First-principles data

Within r2SCAN+rVV10//rev-vdW-DF2, the dissociation of adsorbed Mo(CH₂CHCHCH₂)₃ into adsorbed Mo(CH₂CHCHCH₂)₂(CH₂CHCHCH) and H on NH-precovered Mo(110) (9.1 NH per nm²) (1.75 nm² surface supercell) (remark: the same calculation in rev-vdW-DF2 missed its lab check on clean surfaces' barriers; the layer has a lower arrangement that the search missed; the barrier may be too low, as DFT didn't follow the whole path; any barrier to entering the layer is left out) is found to have a transition-state energy relative to the gas-phase reactant of -0.81 eV. An H atom (neighbours Zn at 1.62 Å (which has 3 O), Zn at 1.67 Å (3 O); nearest O at 2.72 and 2.77 Å) at interstitial H (charge -1; as H on metal; nearest metals Zn at 1.6 Å, Zn at 1.7 Å, In at 2.9 Å, In at 3.3 Å and Zn at 3.6 Å) in amorphous oxide of In and Zn in the atomic ratio 2:1 was studied in r²SCAN (remark: such values missed their lab check, which had only other elements; a learned potential made the glass; usually not the lowest form at this charge; includes a lasting rearrangement of the glass; the sign means little, as η is near 1), where its ²H quadrupole coupling constant C_Q equals 0.050 MHz and its EFG asymmetry parameter η equals 0.91. A N dopant on an O site in monoclinic ZrO₂ (P2₁/c, #14) (oxygen site having 3 zirconium neighbours, mean distance 2.09 Å, excess of spin-up over spin-down worth 1 μB at charge +2 and 0 μB at charge +1, charge +1 relaxed to a metastable form) was studied in HSE (remark: it has rearranged away from the named sites; one charge is never the lowest (negative U); such barriers missed their lab check, and real ones can be far lower), where its classical barrier to electron trapping by the defect in charge state +2, from configuration-coordinate curves equals 1.77 eV and its Marcus activation energy for electron capture by the defect in charge state +2 equals 0.42 eV. Within binary-encounter-Bethe (BEB) theory on G0W0 levels//ωB97X-D3(BJ), gaseous PbCl2 (name: lead dichloride) (remark: not checked against measurements; too low, as an outer core shell is left out) is found to have a k_ion (Maxwellian electrons, k_BT = 2 eV) of 3.6e-16 m³/s, a k_ion (Maxwellian electrons, k_BT = 3 eV) of 3.1e-15 m³/s, a k_ion (Maxwellian electrons, k_BT = 5 eV) of 2e-14 m³/s and a k_ion (Maxwellian electrons, k_BT = 10 eV) of 9.4e-14 m³/s. Within r2SCAN+rVV10, an As dopant on a Bi site in rhombohedral Bi₂Se₃ is found to have an arsenic Bader net charge at a total defect charge of 0 of 0.61 e. An added P atom (bonded to 3 O at 1.59 to 1.64 Å; 4.3 Å into the amorphous SiO2 from the interface) at a Si dangling bond (backed by three O) with P in place of the Si (charge 0; 4.3 Å into the amorphous SiO2 from the interface) in a stack of SiO₂/Si(110) was studied in PBEsol ΔSCF on HSE06 geometries (remark: atoms' shifts narrowly missed their lab check; one small model of the interface), where its Si-VBM-referenced P 2p3/2 binding energy E_b with single-line calibration to experiment equals 132.83 eV. the gas-phase ligand exchange Ir(acac)(cod) + AlI3 → Ir(cod)I + Al(acac)I2 (acac: acetylacetonate, cod: 1,5-cyclooctadiene) was studied in PBE0-D3(BJ)//ωB97X-D3(BJ) (remark: not checked against measurements), where its enthalpy of reaction at 298 K equals -96.2 kJ/mol. the reaction CH3CH2I* → C2H5* + I* on Ru(0001) precovered with 11.8 F per nm² (1.02 nm² cell) was studied in harmonic transition-state theory on optB88-vdW//rev-vdW-DF2 (remark: the same calculation in rev-vdW-DF2 missed its lab check on clean surfaces' barriers; the layer rearranges into a higher form than its reference, and a lower one may exist; the barrier may be far too high, as the path may not begin at the reactant's lowest pose; only an estimate, as no saddle converged), where its log10 of the site-normalized backward rate constant in s⁻¹ at unit coverages, 300 °C equals 0.4.